Hf2TiVN (space group P4/mmm) by MS-PBEl => formation enthalpy -0.64 eV atom⁻¹
C1 Nb1 V1 (space group #129) by PBEsol (remark: without LO-TO splitting) => highest phonon wavenumber at q = 0 (without LO–TO splitting) 676 cm-1
TiTaNbIr (space group F-43m), -1% biaxial strain in the (001) plane by PBEsol (remark: without LO-TO splitting) => highest phonon wavenumber at q = 0 (without LO–TO splitting) 268 cm-1
InScN2 (space group I-42d), on the lattice of InGaN2 by GW (G0W0@r²SCAN) => calculated E<sub>gap</sub> 3.17 eV
Ge1 O4 Ti1 (space group #119) by RPA@r²SCAN => formation enthalpy -2.47 eV atom⁻¹
Al4 S2 Se3 (space group #12) by r²SCAN-L => formation enthalpy -0.78 eV atom⁻¹
Nb1 Pt8 V1 (space group #65), at the lattice parameters of NbVAu<sub>8</sub> by WC => DOS within ~0.2 eV of E<sub>F</sub> 1.320 states/eV per atom
Ag2 Cu3 Ir1 (space group #164) by HSE06 => DOS within ~0.2 eV of E<sub>F</sub> 0.401 states/eV per atom, G<sub>Hill</sub> 52.13 GPa, Hill-averaged Young's modulus 139.2 GPa, elastic modulus C<sub>11</sub> 255.8 GPa, elastic modulus C<sub>12</sub> 116.2 GPa, elastic modulus C<sub>13</sub> 81.04 GPa
Cs4 Cu1 O2 Rb1 Te1 (space group #123) by PBEsol => conduction-band effective mass 0.44 m_e
Al1 As4 B1 Ga2 (space group #160) by PET-MAD-S 1.6 (machine-learned potential) => B<sub>0</sub> 76 GPa
Al3 In1 P1 Sb3 (space group #160) by PBEsol => V/N 27.9 Å3/atom
Al1 Mo1 Ni1 (space group #187) by SevenNet-0 (machine-learned potential) => G<sub>Hill</sub> 66.49 GPa, Hill-averaged Young's modulus 180.7 GPa, elastic modulus C<sub>11</sub> 288.0 GPa, elastic modulus C<sub>12</sub> 163.7 GPa, elastic modulus C<sub>13</sub> 161.2 GPa, elastic modulus C<sub>33</sub> 394.9 GPa
InSbTe3 (space group R3m) by r²SCAN+D3(BJ) => V/N 32.1 Å3/atom
CaAu2Ge2 (space group I4/mmm) by r²SCAN-L => formation enthalpy -0.39 eV atom⁻¹
Cd1 Na1 Rb1 S4 Sn1 (space group #82) by PET-OMAD-S (machine-learned potential) => formation enthalpy -0.83 eV atom⁻¹
Cu1 Pd3 W2 (space group #25), at the lattice parameters of W<sub>2</sub>PtPd<sub>3</sub> by HISS => DOS within ~0.2 eV of E<sub>F</sub> 0.372 states/eV per atom
Cs1 In1 Se1 (space group #63) by HSE06 => formation enthalpy -0.88 eV atom⁻¹
Ta1 W1 Zr8 (space group #2) by rev-vdW-DF2 => calculated E<sub>gap</sub> 0.00 eV
PbSnSSe (space group R3m), +1.6% uniaxial strain along [1-100], other dimensions held by PBEsol => energy difference ΔE with respect to the unstrained lattice 1.934 meV per atom, longitudinal stress in uniaxial tension (+) or compression (−) 1.453 GPa
O3 Pt1 Sr1 (space group #186) by r²SCAN => conduction-band effective mass 1.92 m_e
Ba1 O1 Te1 Zn1 (space group #63) by HSE06 => calculated E<sub>gap</sub> 2.52 eV
Cu1 Ga1 Mo4 (space group #97) by r²SCAN => phonon-limited in-plane resistivity ρ<sub>ab</sub> at 300 K 97.25 uOhm cm, phonon-limited resistivity along the c axis at 300 K 58.45 uOhm cm, λ 0.434, electron mean free path λ (300 K) 3.441 nm
Mg3 O4 Zn1 (space group #65), -1% equibiaxial strain in (001) by G0W0+BSE => n<sub>BSE</sub>(589 nm) 1.835
Br4 In3 Tl1 (space group #65) by MACE-MPA-0 (machine-learned potential) => V/N 38.5 Å3/atom